{"formula": "CsGdZnTe3", "sg": "Cmcm", "xc": "PBE0", "calculated widest DOS gap near the Fermi level E_F [eV]": 2.608, "calculated highest occupied to lowest unoccupied eigenvalue gap [eV]": 2.608, "highest spin moment of any atom [Bohr magnetons]": 7.064, "experiment": "band gap = 2.12 eV (orthorhombic, approximate)"}
{"formula": "YB6", "sg": "Pm-3m", "case": "Se incorporated on the B sublattice, 1 in 24", "xc": "HISS", "remark": "doubtful", "average DOS within approximately ±0.4 eV of the Fermi level [states/eV per atom]": 0.114}
{"formula": "(001)-oriented MgScNi surface", "sg": "Cmcm", "case": "9.4 Å film", "xc": "mBEEF", "average DOS within approximately ±0.2 eV of the Fermi level [states/eV per atom]": 0.803}
{"formula": "AuSn4Sb2", "sg": "C2/m", "case": "(100) surface, 17.8 Å film", "xc": "MACE-MPA-0 (machine-learned potential)", "surface energy [J/m²]": 0.29}
{"formula": "(001)-oriented Mg2GeO4 surface", "sg": "Fddd", "case": "10.8 Å film", "xc": "HSE06", "electron affinity χ [eV]": 3.18}
{"formula": "L12 TaRh3", "sg": "Pm-3m", "case": "Sn incorporated on the Ta sublattice, 1 in 8", "xc": "PBEsol", "substitutional energy [eV]": 1.19}
{"formula": "AgHS", "sg": "Aem2", "xc": "r2SCAN+rVV10", "remark": "doubtful: it includes the strain energy of another functional's geometry", "formation enthalpy [eV per atom]": -0.16}
{"formula": "Ag2SiSSe2", "sg": "Cmc2_1", "xc": "r²SCAN", "electron band mass [m_e]": 0.19}